Crystal, Symmetry, Theory, Result
Sr2Pd4Bi3As, P-4m2, r2SCAN meta-GGA, nearest-neighbour bond length d(Pd–As) 2.68 Å; nearest-neighbour bond length d(Pd–Bi) 2.68 Å; nearest-neighbour bond length d(Sr–Bi) 3.57 Å
Cu2MnCr3O8, R-3m, r2SCAN+U, nearest-neighbour bond length d(Mn–O) 1.93 Å; nearest-neighbour bond length d(Cu–O) 1.95 Å; nearest-neighbour bond length d(Cr–O) 1.98 Å